Simulation summary

| Compound | Space group | Method | Valence band edge splitting ΔEv between spin channels [eV] | Opposite-spin conduction band edge above the CBM [eV] |
|---|---|---|---|---|
| SrAg2NiF6 | P21/c | r2SCAN+U | 0.01 | 0.03 |
| K3CeY2Se6 | C2/m | r2SCAN+rVV10 | 1.45 | 0.06 |
| Ca6PuO8 | Fm-3m | r2SCAN+U | 1.71 | 0.95 |
| Al2Mn6Ca7SrO20 | P1, #1 | r2SCAN+U | 0.03 | 0.68 |
| ZnMnCr4Se8 | F-43m | r2SCAN | 0.58 | 0.17 |
| MgUF6 | Fm-3m | r2SCAN+U | 3.93 | 0.68 |
| CrPSe3 | P-1, #2 | r2SCAN+rVV10 | 0.26 | 0.41 |
| MnCoSm2O6 | P21/c, #14 | r2SCAN+U | 0.03 | 0.91 |
| Fe19Si12O48 | P-1, #2 | r2SCAN+U | 0.26 | 0.01 |
| PuSrBr6 | R-3, #148 | r2SCAN+U | 0.20 | 1.22 |
| TiP3O9 | Cc | r2SCAN+U | 2.86 | 0.64 |
| SnTiInCl6 | C2, #5 | r2SCAN+U+rVV10 | 0.55 | 0.58 |
| URb3F7 | Cm, #8 | r2SCAN+U | 3.46 | 0.86 |
| La2ZnRuO6 | R-3 | r2SCAN | 0.44 | 1.54 |
| Ag3AmF7 | Cm | r2SCAN | 0.10 | 1.91 |
| NaAg2PuCl6 | R-3 | r2SCAN+U | 0.66 | 1.31 |
| CuEuSF | P4/nmm, #129 | r2SCAN | 1.57 | 0.38 |
| Ce2Np2N7 | Fd-3m | r2SCAN | 0.06 | 0.04 |
| Zr2CoS4 | Cm, #8 | r2SCAN | 0.20 | 0.13 |
| Cr2ScRb3Se6 | C2/m, #12 | r2SCAN+rVV10 | 0.10 | 0.40 |
| Tl3La2CeTe6 | C2/m | r2SCAN+rVV10 | 0.01 | 0.23 |
| C14H18CoN12O8 | P-1 | r2SCAN+rVV10 | 0.37 | 0.05 |
| Sn2InCeBr8 | P2/m, #10 | r2SCAN+U | 0.00 | 0.47 |
| U3SrBa4O12 | C2, #5 | r2SCAN+U | 2.60 | 0.42 |